r2SCAN run on CaYAu4Zn2 (P4/mmm) finished: spectral reflectance R(λ) at 450 nm = 70 %, spectral reflectance R(λ) at 550 nm = 80 %, spectral reflectance R(λ) at 633 nm = 84 %, spectral reflectance R(λ) at 650 nm = 85 %
r2SCAN run on o-MAX AlMo₂TiC₂ finished: spectral reflectance R(λ) at 450 nm = 47 %, spectral reflectance R(λ) at 550 nm = 44 %, spectral reflectance R(λ) at 633 nm = 48 %, spectral reflectance R(λ) at 650 nm = 48 %